## MgSiP2O8 (space group Amm2), neutral P vacancy (site 1 of 2), 24-atom cell
PBEsol+D3 results
net spin moment of the cell: 3 μB
largest spin moment on one atom: 0.916 μB

## In2Al2P3As (space group Cm, monoclinic), point defect V(In)⁰ (site 2 of 2), +0.5% biaxial epitaxial strain on (001) (ordered-phase indexing), 48-atom simulation cell
GGA-PBE results
remark: doubtful: the moment doesn't fit the electron count, so bands are partly filled on this k-mesh
net spin moment of the cell: 1.508 μB
largest spin moment on one atom: 0.254 μB

## GaAl5N6 (space group P31m, trigonal), point defect C(N) (site 2 of 3), 16.7% C doping
GGA-PBE results
net spin moment of the cell: 1 μB
largest spin moment on one atom: 0.266 μB

## Na3VO4 (space group I-42m, tetragonal), point defect Hf(V), +2.4% (001) epitaxial strain, dopant fraction 1/4
r2SCAN meta-GGA results
net spin moment of the cell: 1 μB
largest spin moment on one atom: 0.210 μB